Computed values

Within PBEsol, the (11-20) face of MnCoGe (manganese cobalt germanide) [P63/mmc] (6.0 Å thick) is found to have a total magnetic moment per atom of 1.14 μB per atom.
molybdenum tetrabromide [C2/m] was studied in vdW-DF, where its total magnetic moment per atom equals 0.19 μB per atom.
Within PBEsol, the (1 1 0) face of USeTe [Pnma] (5.5 Å thick) is found to have a total magnetic moment per atom of 0.67 μB per atom.
The (0 1 0) face of Cr-Fe compound Cr5Fe3 [Cmmm] (7.9 Å thick) was studied in EV93 (remark: doubtful: the cells may be in different spin or electronic states, so their differences needn't come from the stated change), where its total magnetic moment per atom equals 0.78 μB per atom.
Within r2SCAN, the (0 0 1) face of uranium antimonide [Fm-3m] (15.2 Å thick) is found to have a total magnetic moment per atom of 1.47 μB per atom.
Within HISS, the (0 0 1) face of lacunar spinel GaV4Se8 [F-43m] (5.0 Å thick) (remark: doubtful) is found to have a total magnetic moment per atom of 0.54 μB per atom.
CrCuSr2O3S [P4/nmm] was studied in EV93, where its total magnetic moment per atom equals 0.38 μB per atom.
Within HSE06, the (1 1 0) face of Fe-Ir-Ni compound Fe2Ir5Ni2 [C2/m] (10.6 Å thick) (remark: not the ground state) is found to have a total magnetic moment per atom of 1.20 μB per atom.
Within LDA (VWN), TmMn2Ge2 (thulium manganese germanide) [I4/mmm] (remark: doubtful) is found to have a total magnetic moment per atom of 0.48 μB per atom.
Within BEEF-vdW, the Ru-Ir-Co compound Ru3Ir2Co [P-3m1] is found to have a total magnetic moment per atom of 0.24 μB per atom.
Within r2SCAN, Na2UO3 (sodium uranium oxide) [C2/m] is found to have a total magnetic moment per atom of 0.33 μB per atom.
Sc5CoAg4 [P4/mmm] was studied in r2SCAN+rVV10, where its total magnetic moment per atom equals 0.06 μB per atom.
Within r2SCAN, the (1 0 0) face of Co-Pt-Ni compound Co3Pt4Ni [I4/mmm] (7.5 Å thick) is found to have a total magnetic moment per atom of 1.10 μB per atom.
Within HSE06, the (11-20) surface of Co2Pd3Ni [P3m1] (7.9 Å film) is found to have a total magnetic moment per atom of 0.99 μB per atom.
Within TASK, the Co-Cu compound CoCu [R-3m] is found to have a total magnetic moment per atom of 0.91 μB per atom.
VAlGa2Mg2S6Se2 [Cm] was studied in r2SCAN, where its total magnetic moment per atom equals 0.14 μB per atom.
The (1 0 0) face of HfZr2Cr2N5 (hafnium zirconium chromium nitride) [C2/m] (10.4 Å thick) was studied in r2SCAN, where its total magnetic moment per atom equals 0.63 μB per atom.
The (10-11) surface of Rh2Co3 [R-3m] (6.7 Å film) was studied in r2SCAN, where its total magnetic moment per atom equals 1.59 μB per atom.
Within vdW-DF2, the Co-Pt-Ni compound Co6Pt2Ni [C2/m] is found to have a total magnetic moment per atom of 1.22 μB per atom.
Within r2SCAN+rVV10, the (110) surface of Ba2FeBiO6 [Fm-3m] (5.8 Å film) (remark: not the ground state) is found to have a total magnetic moment per atom of 0.30 μB per atom.
the Mo-Co-Rh compound Mo6CoRh [Pm-3] was studied in SCAN, where its total magnetic moment per atom equals 0.33 μB per atom.
Within WC, a (010) film of Ti4In (about 8 Å thick ({001} on the underlying tetragonal axes), with Tl for the outermost In) is found to have a total magnetic moment per atom of 0.33 μB per atom.
ordered CrGaSe0.5S2.5 [Cm] was studied in vdW-DF2, where its total magnetic moment per atom equals 0.60 μB per atom.
SrFe2Se4 (strontium iron selenide) [I4/m] was studied in HSE06, where its total magnetic moment per atom equals 0.86 μB per atom.